VLi3Te4 in No. 215 | LAK | directionally averaged hole effective mass (harmonic mean) 1.139 m₀
CuRbCs4O2S in No. 123 | mBEEF (remark: doubtful) | directionally averaged hole effective mass (harmonic mean) 2.498 m₀